compound; space group; system; theory; remark; result
low quartz (SiO2); -; Ir at an interstitial site, charge +1, spin 1, about C2 symmetry, nucleus: O with 2 Si at 1.66 to 1.67 Å and 1 Ir at 2.08 Å, 2.08 Å from the atom with the most spin, mean of 2 alike; PBEsol on HSE06 geometries; -; "isotropic ¹⁷O hyperfine constant A_iso -0.39 MHz; anisotropic part b of the ¹⁷O hyperfine interaction (A∥ = a_iso + 2b) -1.06 MHz; ¹⁷O C_Q 5.81 MHz; Voronoi spin population of the atom 0.014 electrons"
monoclinic HfO2; P21/c; Ti on Hf's site, charge -1, spin 1/2, about C1 symmetry, nucleus: O with 2 Hf at 2.02 to 2.04 Å and 1 Ti at 2.06 Å, 2.06 Å from the atom with the most spin; HSE06; -; "isotropic ¹⁷O hyperfine constant A_iso 2.88 MHz; anisotropic part b of the ¹⁷O hyperfine interaction (A∥ = a_iso + 2b) -1.06 MHz; ¹⁷O C_Q 0.66 MHz; electric field gradient asymmetry parameter 0.79; Voronoi spin population of the atom 0.000 electrons; net p-electron spin within the atom's projector augmented-wave sphere -0.006 electrons"
InGaZnO4; P2/m; Zn on Ga's site next to Zn on Ga's site, Ga and Zn ordered in rows, charge +1, spin 3/2, about Cs symmetry, nucleus: O with 1 Ga at 1.92 Å and 2 Zn at 2.04 to 2.07 Å, 3.48 Å from the atom with the most spin, mean of 2 alike; HSE06; -; "isotropic ¹⁷O hyperfine constant A_iso -17.2 MHz; anisotropic part b of the ¹⁷O hyperfine interaction (A∥ = a_iso + 2b) -38.1 MHz; ¹⁷O C_Q -11.4 MHz; electric field gradient asymmetry parameter 0.25; Voronoi spin population of the atom 0.740 electrons; s-orbital spin population in the atom's PAW sphere 0.012 electrons"
wurtzite ZnO; -; substitutional Sb impurity at the Zn site, charge +2, spin 1/2, about C3v symmetry, nucleus: O with 1 Sb at 1.99 Å and 3 Zn at 2.09 Å, 1.99 Å from the atom with the most spin; HSE06; this charge is never the stable one; "isotropic ¹⁷O hyperfine constant A_iso -115 MHz; anisotropic part b of the ¹⁷O hyperfine interaction (A∥ = a_iso + 2b) -20.6 MHz; ¹⁷O C_Q -3.93 MHz; electric field gradient asymmetry parameter 0.00; Voronoi spin population of the atom 0.123 electrons; s-orbital spin population in the atom's PAW sphere 0.013 electrons"
alpha-Al2O3; R-3c; interstitial N, charge +2, spin 1/2, about C1 symmetry, nucleus: O with 4 Al at 1.87 to 2.00 Å, 2.32 Å from the atom with the most spin; DD-PBE0 on HSE06 geometries; a lower, rearranged state exists; "isotropic ¹⁷O hyperfine constant A_iso -14.2 MHz; anisotropic part b of the ¹⁷O hyperfine interaction (A∥ = a_iso + 2b) -8.83 MHz; ¹⁷O C_Q 2.52 MHz; Voronoi spin population of the atom 0.046 electrons"
β-Ga2O3; C2/m; pair made of an O interstitial and a substitutional Al impurity at the Ga site, charge +1, spin 1/2, on the Ga site with 6 O at a mean 2.00 Å, about C1 symmetry, nucleus: O with 3 Ga at 1.89 to 2.09 Å and 1 Al at 1.96 Å, 2.54 Å from the atom with the most spin; r2SCAN on HSE06 geometries; in a test radical the isotropic part was over 25% off the all-electron value; "isotropic ¹⁷O hyperfine constant A_iso -3.27 MHz; anisotropic part b of the ¹⁷O hyperfine interaction (A∥ = a_iso + 2b) -3.27 MHz"
hafnon (HfSiO4); -; missing Si atom, charge -3, spin 1/2, about Cs symmetry, nucleus: O with 1 Si at 1.62 Å and 2 Hf at 2.26 Å, 2.22 Å from the atom with the most spin; r2SCAN on HSE06 geometries; "this charge is never the stable one; in a test radical the isotropic part was over 25% off the all-electron value"; "isotropic ¹⁷O hyperfine constant A_iso -82.9 MHz; anisotropic part b of the ¹⁷O hyperfine interaction (A∥ = a_iso + 2b) -14.4 MHz"
monoclinic ZrO2; -; substitutional Ti impurity at the Zr site, charge +1, spin 1/2, about C1 symmetry, nucleus: O with 3 Zr at 2.04 to 2.17 Å, 2.77 Å from the atom with the most spin; DD-PBE0 on HSE06 geometries; a lower, rearranged state exists; "isotropic ¹⁷O hyperfine constant A_iso -5.37 MHz; anisotropic part b of the ¹⁷O hyperfine interaction (A∥ = a_iso + 2b) -6.40 MHz; ¹⁷O C_Q 0.82 MHz; Voronoi spin population of the atom 0.036 electrons"